compound & case & method & remark & quadrupole coupling C_Q of ⁶⁷Zn [MHz] \\
\hline
amorphous InGaZnO4 of low density (5.53 g/cm³) & Zn atom (bonded to 3 O; to 4 O without the defect; 2.97 Å from the defect) at an O vacancy holding one H (charge -1; as H on metal; the missing O was bonded to 1 In, 1 Ga and 1 Zn; nearest metals Zn at 1.8 Å, In at 2.4 Å, Ga at 2.8 Å, In at 2.9 Å and Zn at 3.0 Å) & HSE06 on r²SCAN geometries & such values missed their lab check; a learned potential made the glass; metals trap two of the electrons, and in HSE06 such forms are almost never as stable as charge +1; includes a lasting rearrangement of the glass & -11.0 \\